Calculated properties

Crystal & System & Theory & Remark & Impurity segregation energy with respect to the substitutional position in bulk Rh (negative = attractive) [eV] \\
\hline
grain-boundary Sc in fcc Rh, S11 (113)[1$\bar{1}$0] symmetric tilt boundary & X_Rh substitutional at the GB, distance to GB plane 2.3 Å, one X atom per 0.84 nm² & r2SCAN & this method missed its lab check & 0.02 \\